First-principles data

Formula; Symmetry; System; Method; Remark; Result
Cd6S2Se3Te; P3m1; -; LDA; -; calculated E_gap (HOMO-LUMO) 0.000 eV
LaRh2Ti2; I4/mmm; (100) face, film thickness 8.5 Å; TM; doubtful: it includes the strain energy of another functional's geometry; surface energy per unit area 1.92 J/m^2
Al3Cu2Rh; P-3m1; neutral N_i, 36-atom supercell, elemental reference states; PBEsol; -; energy of formation 0.78 eV
Mo2N4TaW; C2; neutral V_Mo (site 1 of 2), calculated in a cell of 24 atoms; r2SCAN; -; density of electronic states g(E) within roughly 0.4 eV on either side of the Fermi level 0.329 states/eV per atom
CdPd3PtZn; I4/mmm; -; r2SCAN+SOC; -; density of electronic states g(E) within roughly 0.4 eV on either side of the Fermi level 0.602 states/eV per atom
CoFeMnV; F-43m; -; PBEsol; doubtful; "density of electronic states g(E) within roughly 0.4 eV on either side of the Fermi level 0.745 states/eV per atom; spin polarization P close to the Fermi level -23.69 %; max. atomic spin moment m_s 2.163 μB"
CoO2 (cobalt(IV) oxide); -; sheet; PBEsol; -; WF 7.55 eV
La2PtSi; P21/m; -; PBEsol; -; volume per atom 24.8 A^3/atom
CoCu2Ni3; P-3m1; -; PBEsol; -; volume per atom 10.7 A^3/atom
Hf4MnZn5Zr2; Cm; -; r2SCAN+rVV10; -; density of electronic states g(E) within roughly 0.4 eV on either side of the Fermi level 0.458 states/eV per atom
Au5Ti3; P4/mmm; (110) face, film thickness 4.8 Å; PBEsol; -; surface energy per unit area 1.40 J/m^2
FH11Sc4; Cm; neutral V_Sc (next to 11 H), 32-atom supercell, elemental reference states; LDA; doubtful: it includes the strain energy of another functional's geometry; energy of formation 5.36 eV